Calculated properties

r2SCAN predicts that TiV5C6 (10-1) (C2/m) has a workfunction of 4.12 eV.

r2SCAN predicts that CaCu3Al2 (30-31) (P6/mmm) has a workfunction of 3.69 eV.

r2SCAN+rVV10 gives BaSn2 (10-11) (P-3m1) a surface energy of 0.67 J m⁻².

r2SCAN predicts that CaHf(BO3)2 (R-3) has an ε∞ (r2SCAN) of 3.20.

r2SCAN+U gives ScTiVO4 (P4322) a volume per atom of 11.7 Å^3/atom.

r2SCAN gives CuCdGaS3 (Cm) a magnetic moment of 0.00 μB per atom.

r2SCAN predicts that the (301) surface of Pr2MgSi2 (P4/mbm) has a workfunction of 3.40 eV.

HSE06 predicts that MgSb4Te7 (P-3m1) has a theoretical Eg^dir of 0.40 eV and a theoretical band gap with SOC of 0.08 eV.